DFT results

Task: estimate the r²SCAN result for RhCoSi (#129).
Answer: perceptual lightness L* 74, colour parameter a* 2, yellowness (b*) -2 and chroma in the CIE L*a*b* colour space 3

Task: estimate the r²SCAN+rVV10 result for CsCl-type EuSe.
Answer: perceptual lightness L* 57, colour parameter a* -4, yellowness (b*) -6 and chroma in the CIE L*a*b* colour space 8

Task: estimate the r²SCAN result for Nb3Mg5N8 (#166).
Answer: perceptual lightness L* 59, colour parameter a* -2, yellowness (b*) -5 and chroma in the CIE L*a*b* colour space 5

Task: estimate the r²SCAN result for GaPt3Y2Si4 (#115).
Answer: perceptual lightness L* 73, colour parameter a* 3, yellowness (b*) -2 and chroma in the CIE L*a*b* colour space 4

Q: What does r²SCAN give for Sn3GaPt4La2 (#115)?
A: The perceptual lightness L* is 75, the colour parameter a* is -4, the yellowness (b*) is 10 and the chroma in the CIE L*a*b* colour space is 11.

Task: estimate the r²SCAN result for ZnNb4 (#69).
Answer: perceptual lightness L* 81, colour parameter a* 1, yellowness (b*) 5 and chroma in the CIE L*a*b* colour space 5

Q: What does r²SCAN give for PtBaSi (#198)?
A: The perceptual lightness L* is 73, the colour parameter a* is -1, the yellowness (b*) is -2 and the chroma in the CIE L*a*b* colour space is 2.

Q: What does r²SCAN give for AlTi6Ge (#187)?
A: The perceptual lightness L* is 80, the colour parameter a* is -1, the yellowness (b*) is 4 and the chroma in the CIE L*a*b* colour space is 4.